LaGaO3 (space group No. 221) | DFT-r2SCAN | density 7.31 g/cm³ | energy above competing phases 40 meV/atom | cohesive energy 5.98 eV/atom [observed: LaGaO3 (perovskite, Pnma): density 7.208 g/cm³ (from unit-cell volume)]
MgS2O7 (space group No. 2) | DFT-r2SCAN | density 2.46 g/cm³ | energy above competing phases -72 meV/atom | cohesive energy 4.54 eV/atom
Ca3V2Si4O14 (space group No. 15) | r2SCAN+U | density 3.43 g/cm³ | energy above competing phases 44 meV/atom
Pr2PbH2 (space group No. 139), no spin | DFT-r2SCAN | density 8.09 g/cm³ | states at Fermi level 0.107 per eV per atom
SrMg2Ga2N4 (space group Cm) | DFT-r2SCAN | density 4.77 g/cm³ | energy above competing phases -28 meV/atom | cohesive energy 4.17 eV/atom [observed: SrMg2Ga2N4 (tetragonal, I4/m): density 4.77 g/cm³ (173 K, calculated from X-ray cell)]
BaSi7N10 (space group No. 7) | DFT-r2SCAN | density 3.69 g/cm³ | energy above competing phases -23 meV/atom | cohesive energy 5.93 eV/atom
2H-LiTaS2 (space group No. 194) | DFT-r2SCAN | density 6.68 g/cm³ | energy above competing phases -48 meV/atom | cohesive energy 5.28 eV/atom
Pb3O4 (space group No. 55) | DFT-r2SCAN | density 9.55 g/cm³ | energy above competing phases 35 meV/atom | cohesive energy 3.96 eV/atom [observed: Pb3O4 (P42/mbc): density 9.1 g/cm³ (298 K); Pb3O4 (tetragonal, P42/mbc): cohesive energy 3.3927 eV per atom (0 K)]
Ba3Si2As4 (space group C2/c) | DFT-r2SCAN | density 4.61 g/cm³ | energy above competing phases -14 meV/atom | cohesive energy 3.98 eV/atom
YPdBi (space group No. 194), no spin | DFT-r2SCAN | density 9.31 g/cm³ | cohesive energy 4.36 eV/atom | states at Fermi level 0.21 per eV per atom
CaSn4Te5 (space group No. 166) | r2SCAN+rVV10 | density 5.98 g/cm³ | energy above competing phases 27 meV/atom | cohesive energy 3.45 eV/atom
Li2BaGa2Ge2 (space group No. 166) | DFT-r2SCAN | density 5.04 g/cm³ | energy above competing phases -18 meV/atom | cohesive energy 3.18 eV/atom | states at Fermi level 0.10 per eV per atom
SrPd2Pb2 (space group No. 129) | DFT-r2SCAN | density 9.44 g/cm³ | energy above competing phases 18 meV/atom | cohesive energy 3.67 eV/atom | states at Fermi level 0.51 per eV per atom
Sc2CoP (space group No. 38) | DFT-r2SCAN | density 4.46 g/cm³ | energy above competing phases 36 meV/atom | cohesive energy 4.99 eV/atom | states at Fermi level 0.44 per eV per atom
Cr23C6 (space group No. 225) | DFT-r2SCAN | density 6.85 g/cm³ | energy above competing phases 95 meV/atom | cohesive energy 4.25 eV/atom | states at Fermi level 0.51 per eV per atom [observed: density 6.99 g/cm³ (cubic, theoretical (fully dense)), cohesive energy 5.02 eV per atom (cubic, atomization energy from thermochemical data at 298 K)]
Sr6Ni (space group No. 62) | DFT-r2SCAN | density 2.86 g/cm³ | cohesive energy 2.20 eV/atom | states at Fermi level 0.67 per eV per atom
NaSr2 (space group No. 129) | DFT-r2SCAN | density 2.19 g/cm³ | energy above competing phases 11 meV/atom | cohesive energy 1.55 eV/atom | states at Fermi level 0.75 per eV per atom
KCu2VS4 (space group No. 40) | DFT-r2SCAN | density 3.24 g/cm³ | energy above competing phases -4 meV/atom | cohesive energy 4.11 eV/atom
Co3(C2O4)(SeO3)2 (space group No. 12) | r2SCAN+U | density 4.12 g/cm³ | energy above competing phases 102 meV/atom
In2V2O7 (space group Fd-3m) | r2SCAN+U | density 6.18 g/cm³ | energy above competing phases 69 meV/atom
V12O29 (space group C2/m) | r2SCAN+U | density 3.58 g/cm³ | energy above competing phases 31 meV/atom | states at Fermi level 0.08 per eV per atom
Ga2VSe4 (space group No. 164) | r2SCAN+rVV10 | density 5.14 g/cm³ | energy above competing phases -1 meV/atom | cohesive energy 3.93 eV/atom
Nb2Cr2C3 (space group No. 12) | DFT-r2SCAN | density 6.95 g/cm³ | energy above competing phases -6 meV/atom | cohesive energy 6.47 eV/atom | states at Fermi level 0.30 per eV per atom
L10 PdZn | r2SCAN+rVV10 | density 10.35 g/cm³ | energy above competing phases -70 meV/atom | cohesive energy 3.65 eV/atom | states at Fermi level 0.20 per eV per atom
SrRhSb (space group P21/c) | r2SCAN+rVV10 | density 6.73 g/cm³ | energy above competing phases 2 meV/atom | cohesive energy 4.36 eV/atom | states at Fermi level 0.26 per eV per atom
KMgP (space group P63/mmc) | DFT-r2SCAN | density 1.90 g/cm³ | energy above competing phases 150 meV/atom | cohesive energy 2.65 eV/atom
clinoenstatite (MgSiO3) | DFT-r2SCAN | density 3.15 g/cm³ | energy above competing phases 110 meV/atom | cohesive energy 5.94 eV/atom [observed: density 3.192 g/cm³ (monoclinic, 298 K)]
YSc3O6 (space group No. 11) | DFT-r2SCAN | density 4.61 g/cm³ | energy above competing phases 42 meV/atom | cohesive energy 7.15 eV/atom
chalcopyrite ZnSnAs2 | DFT-r2SCAN | density 5.48 g/cm³ | energy above competing phases -93 meV/atom | cohesive energy 2.88 eV/atom [observed: density 5.53 g/cm³ (298 K, pycnometry)]
MnRu3Si8 (space group C2/m) | DFT-r2SCAN | density 5.89 g/cm³ | energy above competing phases 7 meV/atom | cohesive energy 5.43 eV/atom
PrInO3 (space group No. 62) | r2SCAN+rVV10 | density 7.34 g/cm³ | energy above competing phases -40 meV/atom
orthorhombic perovskite SrNbO3 | DFT-r2SCAN | density 5.80 g/cm³ | energy above competing phases -1 meV/atom | cohesive energy 6.45 eV/atom | states at Fermi level 0.26 per eV per atom